Computed values

Calculations on YGa2 [P6/mmm] with r2SCAN yield an ε2^inter(0.5 eV) of 8.8, an ε2^inter(0.75 eV) of 9.2, an ε2^inter(1 eV) of 7.8, an ε2^inter(1.25 eV) of 11, an ε2^inter(1.5 eV) of 17 and an ε2^inter(2 eV) of 14.

Calculations on CrSnSeF2 [P4/mmm] with r2SCAN yield an ε2^inter(0.5 eV) of 8.4, an ε2^inter(0.75 eV) of 9.6, an ε2^inter(1 eV) of 9.2, an ε2^inter(1.25 eV) of 13, an ε2^inter(1.5 eV) of 18 and an ε2^inter(2 eV) of 19.

With r2SCAN, we obtain for Remeika phase La3Co4Sn13 an ε2^inter(0.5 eV) of 78, an ε2^inter(0.75 eV) of 42, an ε2^inter(1 eV) of 39, an ε2^inter(1.25 eV) of 41, an ε2^inter(1.5 eV) of 40 and an ε2^inter(2 eV) of 33.

Calculations on Mg3AgBi [No. 11] with r2SCAN yield an ε2^inter(3 eV) of 14 and an ε2^inter(5 eV) of 3.3.